When KRb3Pd6Te8 (space group C2) is calculated with MACE-MPA-0 (machine-learned potential), the E_form is -0.64 eV per atom. When substitutional Si on the P site in AlGaNP (space group #160) (1 in 7) is calculated with HSE06+D4 (remark: doubtful), the total spin moment m_s of the cell is 0.250 μ_B and the highest spin moment of any atom is 0.047 μ_B. When MgZnSe2 (space group #156) is calculated with HSE06@PBE, the computed largest E_g near the Fermi energy is 2.564 eV and the computed E_gap (HOMO-LUMO) is 2.564 eV. When a neutral Sn antisite on the In site (site 2 of 3) in Au2In3Sn (space group #160) (24-atom cell, from the pure elements) is calculated with SevenNet-l3i5 (machine-learned potential), the E_form is 0.22 eV. When the (110) facet of LaSO (space group #64) (8.2 Å film) is calculated with PBE, the average distance from each atom to its closest neighbor is 2.212 Å, the slab thickness d between the centres of the outermost atoms is 7.147 Å and the closest atom–atom distance is 2.114 Å. When SrCaCd4Sb4 (space group #12) is calculated with PBEsol, the closest atom–atom distance is 2.843 Å. We ran r2SCANh on AlGa5As4Sb2 (space group #1) (remark: doubtful: it includes the strain energy of another functional's geometry) and found that its mixing enthalpy with respect to Imm2 Al3As2Sb and Imm2 Ga3As2Sb is -1.220 meV per atom. When a (100) film of TiSi (about 7 Å thick, with Zr for the outermost Ti) is calculated with PBE, the average distance from each atom to its closest neighbor is 2.682 Å, the z_max − z_min of the atomic positions is 5.833 Å and the distance from a substituted site to the nearest host atom in the film is 2.748 Å. When a 2D sheet of orthorhombic germanium monosulfide (space group #62) (1 layer) is calculated with LDA, the electron effective mass m* is 0.27 mₑ. When the (10-10) facet of anti-CdI2-type dititanium oxide (10.2 Å film) is calculated with PBE, the computed E_gap is 0.00 eV. We ran PBEsol on a film with its surfaces parallel to the (100) planes of ReCoB (about 8 Å thick) and found that its work function Φ is 5.39 eV. We ran WC on the (110) facet of YVRu2 (space group #123) (8.7 Å film) (remark: doubtful: it includes the strain energy of another functional's geometry) and found that its γ_surf is 1.75 J/m2.